## AcYF6 (P-6)
PBEsol, at the ground state's structure results
estimated depth of Ce³⁺'s 5d level below the conduction band: 0.84 eV